Calculated properties

TlTaF6 (space group R-3m), (11-20) surface, 11.6 Å film
functional: GGA-PBEsol
electron affinity: 3.7 eV

Cu5 Pt7 (space group C2/m)
functional: PET-OMat-S (machine-learned potential)
lowest optical phonon at the zone centre (negative if imaginary): 53.60 cm⁻¹